compound & symmetry & system & theory & remark & result \\
\hline
cyclo[C(CH2CH3)CH2CH2CH2CH]* ⟶ cyclo[C(CH2CH3)CH2CH2CHCH]* + H* on NiSi2(111) with Si termination & - & - & harmonic transition-state theory on RPBE//rev-vdW-DF2 & - & log10 of the site-normalized backward rate constant in s⁻¹ at unit coverages, 300 °C 3.6; log10 of the reactive sticking probability at 300 °C -14.0 \\
Ta4N5 & I4/m & interstitial Cu & r2SCAN & - & q_Bader(Cu) 0.71 e; local magnetic moment on Cu 0.0 μB; Ω_rel 4.8 Å³; nearest Cu–N separation 2.12 Å \\
gas-phase conversion of ZnCl2 to Zn(SiH3)Cl via silylation by Si2H6 with release of SiH3Cl & - & - & PBE0-D3(BJ)//ωB97X-D3(BJ) & not checked against measurements & enthalpy of activation at 298 K (singlet pathway, from separated reactants) 104.2 kJ/mol \\
germanium & - & Nb_Ge, spin-polarized, total moment 1 μB at charge state 0 and 2 μB at charge state -1 & r2SCAN & one charge would lose its carrier to a band & mass-weighted atomic displacement between the relaxed 0 and -1 charge states 0.98 amu^½ Å; maximum ionic displacement between the 0 and -1 charge states 0.02 Å \\
barium niobium oxide BaNb4O6 & P4/mmm, tetragonal & structure optimized with r2SCAN & HSE06 + Boltzmann transport with a constant mean free path & the same calculation in r2SCAN missed its lab check & Hall carrier concentration nH at 295 K (from the magnitude of the mean RH) 3.12 ×10²² cm⁻³; μ_Hall/ℓ (T = 295 K, MFP ℓ in nm) 0.714 cm² V⁻¹ s⁻¹ \\
gas-phase dissociative ionization e⁻ + n-C4H10 → C2H5⁺ + C2H5 + 2 e⁻ & - & parent molecule: butane & PBE0-D3(BJ)//ωB97X-D3(BJ) & - & minimum energy thermochemically required for the reaction at 0 K 11.72 eV \\
one Sn adatom on Stone-Wales-defective free-standing graphene & - & - & RPBE on r2SCAN+rVV10 geometries & not checked against measurements & ΔE‡ for passage through the sheet, relative to the landing site 6.55 eV \\
initially clean diamond(100)-(2×1) with symmetric dimers after adsorption of 11.9 H atoms per nm² & - & removal of one surface atom as CH2(g), surface area of 1.01 nm² per cell & RPBE//r2SCAN+rVV10 & not checked against measurements; an upper bound; r2SCAN+rVV10's magnetism here may be an artefact & removal energy at the easiest site found, with any ligands taken from the surface 9.36 eV \\
La-substituted wurtzite AlN (16.7% of all cation sites) with neighboring c-plane cation layers filled one by one & - & fully relaxed Al40La8N48 supercell, single-domain & HSE06 & not checked against measurements & e33 1.22 C m⁻²; e31 -0.47 C m⁻²; e15 -0.70 C m⁻²; e31,f -0.92 C m⁻² \\
V-doped 2H-WSe2 (P63/mmc) with 3.12% of W sites substituted (5.0×10²⁰ cm⁻³) & - & bulk layered compound, periodic impurities in the neutral charge state, lattice vectors from r2SCAN+rVV10 before doping, SOC off & LAK on r2SCAN+rVV10 geometries & not checked against measurements & energy of the conduction valley at 0.25 of the way from K to H relative to the band edge (undoped host) 0.263 eV; change on doping in the energy of the conduction valley at 0.25 of the way from K to H relative to the band edge -0.024 eV; depth of the valence valley at K below the valence band edge (undoped host) 0.223 eV; change on doping in the depth of the valence valley at K below the valence band edge -0.032 eV \\
gas-phase reaction PH2(tBu) + NH3 → PH(tBu)(NH2) + H2 & - & - & transition-state theory on CCSD(T)//PBE0-D3(BJ) & not checked against measurements; the barrier from the reactants' complex may be much higher & base-10 logarithm of the per-molecule reaction rate in s⁻¹ at 200 °C and p(co-reactant) = 100 Pa -26.5; base-10 logarithm of the per-molecule reaction rate in s⁻¹ at 300 °C and p(co-reactant) = 100 Pa -21.5; base-10 logarithm of the per-molecule reaction rate in s⁻¹ at 400 °C and p(co-reactant) = 100 Pa -18.0 \\
intermetallic LaCu2Sn2 & P4/nmm, tetragonal & structure optimized with r2SCAN & r2SCAN + spin-orbit coupling + Boltzmann transport with a constant mean free path & the same calculation in r2SCAN missed its lab check & Hall carrier concentration nH at 295 K (from the magnitude of the mean RH) 1.49 ×10²² cm⁻³; μ_Hall/ℓ (T = 295 K, MFP ℓ in nm) 2.33 cm² V⁻¹ s⁻¹ \\
a-InGaZnO4 (cooling rate 3 K/ps) & - & In atom (bonded to 6 O; 2.83 Å from the defect) at interstitial H (charge -1; as H on metal; nearest metals Zn at 1.6 Å, Zn at 1.9 Å, In at 2.5 Å, Zn at 2.7 Å and In at 2.8 Å) & r2SCAN & not checked against measurements; a learned potential made the glass; usually not the lowest form at this charge; includes a lasting rearrangement of the glass; without the cell's charged background, about 0.2 eV higher per unit of positive charge; with the core hole its sign may differ & In 1s XPS binding energy shift (initial-state approximation) referenced to the mean of all In sites in the defect-free film -0.12 eV; ΔEB(In 1s, initial state) with respect to the same site in the defect-free cell 0.01 eV \\
reaction Ni(acac)2* → Ni(acac)* + acac* on Al/Ni-terminated NiAl(110) precovered with 2.4 CH3 per nm² & - & 1.64 nm² cell, acac: acetylacetonate & RPBE//rev-vdW-DF2 & any barrier to entering the layer is left out; only an estimate, as no saddle converged & TS energy vs. gas-phase reactant 1.40 eV \\
aluminum nitride & - & Li_i, charge state +1, free-carrier scattering neglected, directionally averaged & PBEsol (partly with r2SCAN force constants) + T-matrix and Boltzmann transport & the same calculation in r2SCAN missed its lab check on dopants that give free carriers; the defect's scattering is probably a little low & threshold defect concentration (10% decrease in lattice thermal conductivity κ_lat, 300 K) 1.9e+19 cm⁻³; threshold defect concentration (50% decrease in lattice thermal conductivity κ_lat, 300 K) 3.3e+20 cm⁻³ \\
H-covered Si(001)-2×1 & - & neutral Te atom on Si's site, A = 2.36 nm² per surface cell & rev-vdW-DF2//r2SCAN+rVV10 & r2SCAN+rVV10 missed its lab check; includes a rearrangement of the surface & energy change on moving the atom from the ninth to the third layer, beneath a dimer row -0.29 eV \\
β-ZrF4(100) with one extra ZrF4 unit & - & reaction Zr* + F* + HNMe2(g) → Zr(NMe2)* + HF(g) at the added Zr atom (originally bonded to 6 F), surface area of 1.54 nm² per cell & RPBE//r2SCAN+rVV10 & not checked against measurements & reaction energy for uptake of the ligand 1.07 eV \\
substrate-free Hf0.5Zr0.5O2 film 6 cation layers thick, cut parallel to the (110) plane of the tetragonal P42/nmc crystal & - & 2 O replaced (2 F for each) per 26 Å² surface cell per side, layer-by-layer Hf/Zr ordering, indices of the 3.6 × 3.6 × 5.2 Å bulk cell & one-shot HSE06 on r2SCAN+rVV10 orbitals and geometries & not checked against measurements; it may have no barrier to the lower form; only metastable; the k-mesh can miss a band edge & electron affinity from the bulk CBM, averaged over both surfaces 3.00 eV \\
gas-phase reaction Cu(hfac)(CNMe) → Cu(hfac) + CNMe & - & CNMe: methyl isocyanide, hfac: hexafluoroacetylacetonato & CCSD(T)//PBE0-D3(BJ) & - & BDE at 298 K 192.0 kJ/mol \\
Cl* on Al-terminated Al3Ti(110) (* = surface-bound atom) & - & - & rev-vdW-DF2 & - & ΔZPE_ads 0.02 eV; net charge of the adsorbed species by Bader analysis -0.88 e; adsorption-induced work function shift Δφ for a surface area of 1.4 nm² per adsorbate 0.13 eV; top harmonic vibrational frequency of the adsorbed species 223 cm-1 \\
barium aluminum silicide BaAl2Si2 & Cmcm, orthorhombic & DFT-r2SCAN optimised structure, a0 < c0 < b0 & LAK + Boltzmann transport with a constant mean free path & the same calculation in r2SCAN missed its lab check & low-field ordinary Hall constant at 295 K for a field applied along the a direction (positive if hole-like) 0.853 ×10⁻¹⁰ m³/C; ordinary Hall coefficient for B ∥ b and ωcτ ≪ 1 at 295 K (RH < 0 for electrons) -27.0 ×10⁻¹⁰ m³/C; ordinary weak-field Hall coefficient at 295 K with the field along the c axis (negative for electron-like carriers) -11.2 ×10⁻¹⁰ m³/C; 295 K ordinary Hall coeff. (low field, avg. over directions, − for electrons, + for holes) -12.5 ×10⁻¹⁰ m³/C \\
intermediate that forms as HF cleaves the Ge–Si bond of an aqueous GeH(SiH3)(OH)-SiH3 cluster representing SiGe & - & 3 further explicit waters, etchant at 1 mol/L, associative path; at this point: adduct & B3LYP-D4/C-PCM & - & Ge–Si distance to the leaving group 2.394 Å; d(Ge–F) of the new bond 1.898 Å; ∠(new ligand–central atom–leaving group) 99 degrees \\
SiO2(0001) (α-quartz) with a surface hydroxyl density of 9.7 nm⁻² in the form of geminal silanols & - & etch step (*O)2SiF2 + HF(g) + H2O(g) → (*O)SiF3 + *OH + H2O(g) (HF breaking the Si-O back bond, with H2O as the proton's relay), surface area of 1.44 nm² per cell & ωB97M-V//r2SCAN+rVV10 & r2SCAN+rVV10 missed its lab check on barriers; a better way to the gas may need less; a higher saddle may lie on the way; a lower path may exist; the saddle covers only a later part of the step & highest overall barrier between any state and a later state, with the desorption step counted 1.22 eV \\
amorphous indium gallium oxide with an atomic In:Ga ratio of 1:2 & - & O atom (bonded to 1 In and 2 Ga at 1.81 to 2.13 Å) (the lower in coupling of 2 such), pristine, quenched model 1 & LAK on r2SCAN geometries & such values missed their lab check; a learned potential made the glass & ¹⁷O QCC (C_Q) 4.08 MHz \\
gas-phase GeH2(NH2)2 fragmenting into GeH(NH2)2 and atomic hydrogen & - & - & ωB97M-V//ωB97X-D3(BJ) & not checked against measurements & BDE at 0 K 3.42 eV \\
pristine W(110) & - & reaction HfCp2Cl2 → C10H9Cl2Hf* + H* (by C-H scission; HfCp2Cl2 = dichlorobis(cyclopentadienyl)hafnium) at a full inhibitor layer of butanethiol (bound by BuSH → C4H9* + S* + ½ H2; 2.7 per nm²), A = 1.48 nm² per cell & rev-vdW-DF2//r2SCAN+rVV10 & not checked against measurements; the inhibitors move aside, over an unknown barrier & saddle-point energy relative to the isolated reactants 1.00 eV; barrier height measured from the adsorbed state 1.78 eV; ΔE‡ shift of the TS level by the inhibitor (inhibited − uninhibited, best site on each) 2.87 eV; energy of the adsorbed products relative to the separated reactants 0.28 eV \\
the aqueous cleavage of the Si-N bond of Si(OSi(OH)3)(OH)2-NHSiH3 (a cluster model of nitride with silica on it) by HF & - & 3 further explicit waters, etchant at 1 mol/L, associative path & r2SCAN-D4/SMD//B3LYP-D4 & this method missed its lab check & Gibbs free energy of association of the separated reactants into the reactant complex at 25 °C 8.0 kJ/mol; ΔG of TS1 for Si-F bond formation at 25 °C with respect to the separate reactants 29.0 kJ/mol; Gibbs energy of the addition intermediate at 25 °C measured from the isolated reactants -19.7 kJ/mol; ΔG‡(TS2) with respect to the separated reactants for Si–N bond scission at 25 °C -8.9 kJ/mol; free energy of the product complex with respect to the isolated reactants at 25 °C -47.5 kJ/mol \\
gas-phase dissociative ionization e⁻ + PGMEA → CH3OCH2CHCH3 + OAc⁺ (rearranged) + 2 e⁻ & - & parent molecule: 1-methoxy-2-propyl acetate & PBE0-D3(BJ)//ωB97X-D3(BJ) & - & minimum energy thermochemically required for the reaction at 0 K 11.44 eV \\
a-In–Ga–Zn–O with cation ratio In:Ga:Zn = 1:1:4 & - & O atom (bonded to 1 Ga and 3 Zn; 3.05 Å from the defect) at an O vacancy (charge 0; the missing O was bonded to 4 Zn; nearest metals Zn at 1.7 Å, Zn at 1.9 Å, Zn at 1.9 Å, Zn at 3.0 Å and In at 3.4 Å) & LAK on r2SCAN geometries & such values missed their lab check; a learned potential made the glass & ¹⁷O QCC (C_Q) -1.34 MHz \\
Ni & Fm-3m & Al migration by the vacancy mechanism, path: the lowest for long-range travel, on Ni's site, paired with a vacancy of Ni & RPBE & - & migration energy 1.08 eV \\
pristine Mo(110) & - & inhibitor layer of butanal (bound by butanal → C4H7O* + ½ H2), A = 1.54 nm² per cell & rev-vdW-DF2//r2SCAN+rVV10 & r2SCAN+rVV10 missed its lab check on layers' densities and losses & ΔE_rxn per added molecule, 4.6 → 5.2 nm⁻² -0.76 eV; ΔE_rxn per added molecule, 5.2 → 5.9 nm⁻² -0.23 eV; ΔE_rxn per added molecule, 5.9 → 6.5 nm⁻² 0.43 eV \\
beta-silicon nitride & P63/m, hexagonal & nearest-neighbor Ge_Si–H_i pair, charge -1, Cs symmetry, local vibrational mode: the highest of 2, mainly a stretch of N-H & r2SCAN & - & harmonic vibrational frequency 3537 cm-1; harmonic frequency with the defect's H replaced by D 2582 cm-1; harmonic frequency ω with nitrogen-15 substituted for one nitrogen-14 atom at a distance of 1.01 Å from the defect's hydrogen 3530 cm-1 \\